(0001) ordered WSe₀.₅S₁.₅ surface (P6̄m2, #187), S-terminated, with W, S, S, W, S and S beneath, from the bulk band edges
functional: r²SCAN+rVV10
electron affinity: 4.18 eV

InAl11O17 (P63/mmc), (0001) surface, ending in half a plane of InO over Al, from the bulk band edges
functional: HSE06
electron affinity: 1.43 eV

(110) monoclinic yttrium niobate surface, YO-terminated, with O beneath, from the bulk band edges
functional: HSE06
electron affinity: 1.11 eV

(110) AgAlTeSe surface (Cc, #9), Te-terminated, with Al beneath, from the bulk band edges
functional: HSE06
electron affinity: 3.87 eV

(010) Sr₂Ga₂S₅ surface (Pbca, #61), S-terminated, with S and 2 Sr beneath, from the bulk band edges
functional: HSE06
electron affinity: 1.94 eV

C7H12Li2O11S (P-1), (1-10) surface, ending in Li over O and H, from the bulk band edges
functional: HSE06
electron affinity: 2.14 eV

(001) AgInAl₄Te₈ surface (C2, #5), Te-terminated, with AgAl beneath, from the bulk band edges
functional: r²SCAN+rVV10
electron affinity: 5.09 eV

(100) cubic hafnium pyrovanadate surface (Pa3̄, #205), O-terminated, with V beneath, from the bulk band edges
functional: HSE06
electron affinity: 5.91 eV

(111) C₄H₁₄MnN₈O₆ surface (P1̄, #2), terminated by H (out of CH₃N), with O, a half-occupied layer of H, a half-occupied layer of H, a half-occupied layer of H, O, N, CH₂N (out of CH₃N) and CH beneath, from the bulk band edges
functional: HSE06
electron affinity: 3.02 eV

Cu2ZnSnS4 (Pmn21), (210) surface, ending in Cu2ZnSnS4 over Cu2ZnSnS4, from the bulk band edges
functional: HSE06
electron affinity: 4.65 eV

(011) K₂Na(CO₃)(HCO₃)·2H₂O surface (Pnma, #62), OH-terminated, with H beneath, from the bulk band edges
functional: r²SCAN+rVV10
electron affinity: 0.02 eV

cavoite (CaV₃O₇), (100) surface plane, Ca-terminated, with 2 O, O and 2 V beneath, from the bulk band edges
functional: r²SCAN+U
electron affinity: 0.97 eV